With r²SCAN+SOC, we obtain for the (0001) surface of TaRh3 [No. 166] (11.0 Å film) a surface energy γ of 2.53 J m⁻².

With TM, we obtain for V_{Ca}^{0} in Ca2HfIr3 [No. 194] (36-atom cell, from the pure elements) (remark: doubtful: it includes the strain energy of another functional's geometry) a formation energy of 2.64 eV.